Pb2Zr2SrBa3O12 (I4mm) was studied in GGA-PBEsol, where its formation energy equals -2.6 eV per atom.